DFT results

Sr2Ni2Al (Immm)
functional: DFT-r2SCAN
atomic volume: 23 Å³/atom

Cd3Hg2Te5 (#44)
functional: Stillinger-Weber (force field)
atomic volume: 34 Å³/atom